First-principles data

Compound	Case	Functional	Remark	Gibbs energy of the product complex relative to the separated reactants (25 °C) [kJ/mol]
cleavage of the Si–Si bond in the Si cluster model SiH₂(SiH₃)-SiH₃ by aqueous OH⁻	2 additional explicit water molecules, 1 M etchant, associative mechanism	ωB97M-V/C-PCM//B3LYP-D4	this method missed its lab check	-79.7
aqueous Si-N acid hydrolysis of Si(NH₂)₃-NH₂ (SiN cluster model) with H₃O⁺	2 additional explicit water molecules, 1 M etchant, associative mechanism	ωB97M-V/SMD//B3LYP-D4	this method missed its lab check	-151.7
the aqueous oxidation of the Ga-P bond of Ga(OH)2(H2O)-PH2 (a cluster model of GaP) by H2O2	1 further explicit water, etchant at 1 mol/L, multistep oxidation	DLPNO-CCSD(T)/CBS//B3LYP-D4 plus ωB97M-V/SMD solvation	this method missed its lab check; includes the metal's uptake of water; the metal may hold too few waters	-356.7
aqueous-phase reaction of HF₂⁻ with Ge(GeH₃)(OH)₂-GeH₃ (Ge cluster model) that breaks the Ge-Ge bond	4 additional explicit water molecules, 1 M etchant, associative mechanism	ωB97M-V/C-PCM//B3LYP-D4	this method missed its lab check	9.0
the aqueous cleavage of the Si-O bond of Si-OH at a corner of the cage Si4O6, whose other corners bear H (a cluster model of SiO2) by HF	3 further explicit waters, etchant at 1 mol/L, associative path	ωB97M-V/C-PCM//B3LYP-D4	this method missed its lab check	24.6
the aqueous cleavage of the Si-O bond of Si(OH)2F-OH by HF with H3PO4	3 further explicit waters, etchant at 1 mol/L, its parts already together, associative path	LC-ωPBE-D3(BJ)/SMD//B3LYP-D4	this method missed its lab check	1.7
Ge–Si bond-breaking reaction in the etching of SiGe by aqueous OH⁻ with N(CH₃)₄⁺, modeled by the Ge(OH)₃-SiH₃ cluster	3 additional explicit water molecules, 1 M preassociated etchant, associative pathway	ωB97M-V/SMD//B3LYP-D4	this method missed its lab check	-33.4
Ge–O bond cleavage of the Ge(GeH₃)(OH)₂–OGeH₃ cluster (native GeOx model) by HF in water	3 additional explicit water molecules, 1 M etchant, associative mechanism	r²SCAN-D4/SMD//B3LYP-D4	this method missed its lab check	9.7